formula & system & method & remark & result \\
\hline
thermal ALD of Ni2Si on Ni-terminated δ-Ni2Si(100) (axes b < a < c) from Ni(dmap)2, then Si2Cl6, then H2 & doses: 10 Pa for 2 s then 100 Pa for 10 s then 100 Pa for 10 s, with 5 s purges, dmap: 1-dimethylamino-2-propoxide & a mean-field microkinetic model on r2SCAN+rVV10//rev-vdW-DF2 (worse than guessing on published processes) & this model missed its lab check; growth from the precursor alone may be false; the model has no sink for the precursor's carbon, so any that stays limits growth; some by-products' volatility is assumed; self-limited growth, with solid Si3N4 favoured & net number of Ni atoms deposited per unit area per cycle at 200 °C 3.5 atoms/nm²; net number of Si atoms deposited per unit area per cycle at 200 °C 1.7 atoms/nm² \\
thermal ALD of NiSi on Ni/Si-terminated NiSi(111) from Ni(Me-amd)2, then SiH4, then H2 & doses: 10 Pa for 2 s then 100 Pa for 10 s then 100 Pa for 10 s, with 5 s purges, Me-amd: N,N'-dimethylacetamidinate & a mean-field microkinetic model on RPBE//rev-vdW-DF2 (worse than guessing on published processes) & this model missed its lab check; growth from the precursor alone may be false; the precursor already loosens a ligand as it lands; the model has no sink for the precursor's carbon, so any that stays limits growth; self-limited growth, off the film's composition & net number of Ni atoms deposited per unit area per cycle at 200 °C 2.6 atoms/nm²; net number of Si atoms deposited per unit area per cycle at 200 °C 1.3 atoms/nm² \\
thermal atomic layer deposition of NiSi2 from Ni(CH2CHCH2)2, followed by SiHCl3 and then H2, on the Si-terminated NiSi2(111) surface & doses: 10 Pa for 2 s then 100 Pa for 10 s then 100 Pa for 10 s, with 5 s purges & a mean-field microkinetic model on rev-vdW-DF2 (worse than guessing on published processes) & this model missed its lab check; growth from the precursor alone may be false; the model has no sink for the precursor's carbon, so any that stays limits growth; saturation is unsure, as dense layers rebuild the surface; no growth of NiSi2, with solid C favoured; that may be false, as this functional puts deposition too far uphill; not yet steady & net number of Ni atoms deposited per unit area per cycle at 100 °C 0.020 atoms/nm²; net number of Si atoms deposited per unit area per cycle at 100 °C 0.0092 atoms/nm²; net number of Ni atoms deposited per unit area per cycle at 200 °C 0.037 atoms/nm²; net number of Si atoms deposited per unit area per cycle at 200 °C 0.00 atoms/nm² \\